pyridine adsorbed on Ge(100)-(2×1), with one Cl on each dimer atom, coverage 0.78 per nm², intact by rev-vdW-DF2//r²SCAN+rVV10 (remark: not checked against measurements; a bond of the surface opens) -> adsorbate binding energy E_b (more negative = stronger binding) -0.53 eV
a-InGaZnO (In:Ga:Zn = 2:3:1), O atom (neighbours Ga at 1.84 Å (which has 4 O), In at 2.04 Å (6 O), In at 2.13 Å (6 O); 2.95 Å from the defect) at an O vacancy holding one H (charge +1; as H on metal; the missing O was bonded to 1 In and 2 Ga; nearest metals Ga at 1.8 Å, In at 2.2 Å, Ga at 2.9 Å, Ga at 3.4 Å and Ga at 3.6 Å) by r²SCAN (remark: such values missed their lab check; a learned potential made the glass; includes a lasting rearrangement of the glass) -> ¹⁷O quadrupolar coupling constant C_Q 5.44 MHz, asymmetry parameter of the nuclear quadrupole interaction 0.22
rhombohedral (R3m) InGaZnO₄ in which 6.25% of the In is replaced by Al ([Al] = 7.7×10²⁰ cm⁻³), crystal with Ga and Zn in separate layers, periodic array of neutral dopants, at the undoped r2SCAN lattice, no spin-orbit coupling by r²SCAN (remark: not checked against measurements) -> v_doped/v_undoped (conduction band velocity, supercell folding corrected, at the filling level for one electron per dopant) 0.99, spectral weight of the unfolded conduction band at the hypothetical E_F for n = N_dopant 99 %, relative Al weight in conduction-band states at the one-electron-per-dopant filling level 0.4 %, percentage contribution of the replaced atom to the undoped conduction band, at the level it would fill to if each dopant gave one electron 1.8 %
amorphous Ta2O5 with 4.7 OH per nm², reaction O-H* + MoO2(acac)2 → O-MoO2(acac)* + Hacac (MoO2(acac)2 = bis(acetylacetonato)dioxomolybdenum), 1.27 nm² cell, gas at 10 Pa by transition-state theory on optB88-vdW//r²SCAN+rVV10 (remark: r2SCAN+rVV10 missed its lab check on sticking probabilities; a higher saddle may lie on the way; a lower path may exist; one patch of a glass that a learned potential made; the slab has a lower form) -> Arrhenius activation energy referenced to the adsorbed state at 250 °C 0.15 eV, log10 of the rate constant from the adsorbed state in s⁻¹ at 250 °C 11.3, log10 of the back-reaction rate constant in s⁻¹ at 250 °C 9.3, log10 of the reaction probability at 250 °C 0.0
reaction SiCl2N(C(CH3)(NCH3))(CH3)* → SiClN(C(CH3)(NCH3))(CH3)* + Cl* on Sc/Si-terminated ScSi(010) (axes c < a < b) by r²SCAN+rVV10//rev-vdW-DF2 (remark: not checked against measurements; the program warned about an electronic state) -> reaction energy with each species adsorbed separately -1.15 eV
GaN (gallium(III) nitride) [P6₃mc, #186], arsenic on a gallium site at an I2-type (0001) stacking fault, charge 0 by r²SCAN -> Bader charge of As at the site nearest the fault plane 1.33 e, d_NN(As), site closest to fault plane 1.944 angstrom, QTAIM charge of As at a site remote from the fault 1.35 e, nearest-neighbor distance of As far from the fault 1.945 angstrom, relaxation volume at a bulk-like site far from the fault plane 6.3 Å³
wurtzite GaN doped with 25% Lu on the cation sites, stress-free, one quasi-random Ga36Lu12N48 cell by r²SCAN (remark: the same calculation in HSE06 missed its lab check) -> calculated E_g (counting any defect levels) 2.42 eV
2H-tungsten diselenide, bismuth atom occupying a selenium lattice site by r²SCAN+rVV10 with HSE06 band edges (remark: this method missed its lab check) -> maximum stable charge state 0.00 e, lowest charge state that is stable -1 e